DFT results

Formula; Symmetry; Case; Theory; Remark; Result
Pb2Si5C5Sn2; No. 160; on the lattice of Ge2Si5C5Sn2; PBEsol; -; average DOS within approximately ±0.4 eV of the Fermi level 0.280 states/eV per atom
Pd6MnNiS8; No. 10; +0.5% uniaxial strain along [100]; PBEsol; -; "average DOS within approximately ±0.4 eV of the Fermi level 0.296 states/eV per atom; spin polarization around the Fermi energy -33.05 %; largest on-site spin moment 3.526 μ_B; E_strain 0.101 meV per atom; σ (uniaxial, tension positive) 0.414 GPa"
La8W2Te4SeS; C2/m; -; r2SCAN+SOC; -; average DOS within approximately ±0.4 eV of the Fermi level 0.734 states/eV per atom
Os2PO5; No. 141; -3% uniaxial strain along [001], other dimensions held; TASK; -; average DOS within approximately ±0.4 eV of the Fermi level 0.098 states/eV per atom
Ba5YC6; No. 12; -; SCAN+rVV10; -; average DOS within approximately ±0.4 eV of the Fermi level 1.099 states/eV per atom
AuZnAs; P4/nmm; -; AM05; doubtful; average DOS within approximately ±0.4 eV of the Fermi level 0.384 states/eV per atom
C2CuN2Se2; No. 14; on the lattice of C2HgN2Se2; LDA; -; "average DOS within approximately ±0.4 eV of the Fermi level 0.432 states/eV per atom; spin polarization around the Fermi energy -16.72 %; largest on-site spin moment 0.240 μ_B"
Ta2V2Si4As3P; I4mm; -; r2SCAN+SOC; -; average DOS within approximately ±0.4 eV of the Fermi level 0.243 states/eV per atom
Ni8Al2P; Immm; -1.2% uniaxial strain along [100]; r²SCAN; -; "average DOS within approximately ±0.4 eV of the Fermi level 0.679 states/eV per atom; E_strain 1.531 meV per atom; σ (uniaxial, tension positive) -3.508 GPa"
CaNi2Pd2Pb6; Amm2; -; PBEsol; -; "average DOS within approximately ±0.4 eV of the Fermi level 0.531 states/eV per atom; isotropic shear modulus μ (Hill approximation) 16.81 GPa; polycrystalline Young's modulus (Hill) 46.84 GPa; isotropic Poisson ratio (VRH) 0.394; longitudinal sound velocity vl (polycrystalline) 2.953 km s⁻¹; transverse wave speed cT in a polycrystalline solid 1.237 km s⁻¹"
Cu8Sn3; No. 12; on the lattice of Ag8Sn3; MS0; -; average DOS within approximately ±0.4 eV of the Fermi level 0.313 states/eV per atom
ordered Ti4Sn0.5Ge0.5N2O; No. 44; -; r²SCAN; -; average DOS within approximately ±0.4 eV of the Fermi level 0.501 states/eV per atom
LaYRh2In4; No. 12; -; optPBE-vdW; -; average DOS within approximately ±0.4 eV of the Fermi level 0.544 states/eV per atom
PdCN2; No. 194; -; PBEsol+SOC; doubtful: a missing or small moment may come from starting with too little spin, or none; average DOS within approximately ±0.4 eV of the Fermi level 0.329 states/eV per atom
TaPt6Pb; Amm2; +0.5% biaxial strain in the (100) plane; PBEsol; -; "average DOS within approximately ±0.4 eV of the Fermi level 0.526 states/eV per atom; E_strain 0.619 meV per atom; average in-plane stress (σxx + σyy)/2 (tensile > 0) 1.220 GPa"
YMn2C2; No. 139; spins ferromagnetic; PBEsol+SOC; -; "average DOS within approximately ±0.4 eV of the Fermi level 0.798 states/eV per atom; largest on-site spin moment 0.592 μ_B; largest orbital moment magnitude on any atom 0.004 μ_B"
Sc2CrAu9; No. 123; -; LAK; -; "average DOS within approximately ±0.4 eV of the Fermi level 0.551 states/eV per atom; spin polarization around the Fermi energy 2.96 %; largest on-site spin moment 4.039 μ_B"
Nb10Pb7; No. 162; -1.6% biaxial strain in the (0001) plane; HSE06; -; "average DOS within approximately ±0.4 eV of the Fermi level 0.484 states/eV per atom; E_strain 7.402 meV per atom; average in-plane stress (σxx + σyy)/2 (tensile > 0) -3.479 GPa"
Ag10Au2In3Sn; No. 47; -; BEEF-vdW; doubtful; average DOS within approximately ±0.4 eV of the Fermi level 0.347 states/eV per atom
Ti3VC2P2; P-3m1; -; r2SCAN+rVV10; -; average DOS within approximately ±0.4 eV of the Fermi level 0.425 states/eV per atom
AgCu4; No. 84; -; r²SCAN; -; average DOS within approximately ±0.4 eV of the Fermi level 0.272 states/eV per atom
W5MoN6; No. 156; -2% biaxial strain in the (0001) plane; WC; -; average DOS within approximately ±0.4 eV of the Fermi level 0.644 states/eV per atom
Ti3Ni4Ge4; Immm; +1% biaxial strain in the (001) plane; PBEsol; -; "average DOS within approximately ±0.4 eV of the Fermi level 0.607 states/eV per atom; E_strain 2.220 meV per atom; average in-plane stress (σxx + σyy)/2 (tensile > 0) 3.220 GPa"
HfZr2PdNi3Sb4; No. 6; -0.8% biaxial strain in the (001) plane; PBEsol; -; "average DOS within approximately ±0.4 eV of the Fermi level 0.494 states/eV per atom; E_strain 1.323 meV per atom; average in-plane stress (σxx + σyy)/2 (tensile > 0) -1.384 GPa"
Ta4MoSSe9; No. 160; +1.2% biaxial strain in the (0001) plane; rev-vdW-DF2; -; average DOS within approximately ±0.4 eV of the Fermi level 0.544 states/eV per atom
SrCu2O3; Pmmn; -3% uniaxial strain along [001], other dimensions held; BLYP; -; "average DOS within approximately ±0.4 eV of the Fermi level 0.336 states/eV per atom; E_strain 4.151 meV per atom; σ (uniaxial, tension positive) -3.168 GPa"
CeAs5; No. 11; at 4.5 GPa; HSE06; -; "average DOS within approximately ±0.4 eV of the Fermi level 0.186 states/eV per atom; largest on-site spin moment 0.961 μ_B"
ZrSn3Se8; No. 8; -; rev-vdW-DF2; -; average DOS within approximately ±0.4 eV of the Fermi level 0.326 states/eV per atom
Cr6Al2GaB6; No. 12; +3% biaxial strain in the (100) plane; r²SCAN; -; "average DOS within approximately ±0.4 eV of the Fermi level 0.625 states/eV per atom; E_strain 26.47 meV per atom; average in-plane stress (σxx + σyy)/2 (tensile > 0) 14.28 GPa"
CoNi2Al8; No. 2; -; AM05; -; average DOS within approximately ±0.4 eV of the Fermi level 0.365 states/eV per atom
C8H8O2Te2; No. 2; at 1.5 GPa; LDA; -; average DOS within approximately ±0.4 eV of the Fermi level 0.092 states/eV per atom
SrCu3O4; Pm-3n; -; PBEsol; -; average DOS within approximately ±0.4 eV of the Fermi level 0.419 states/eV per atom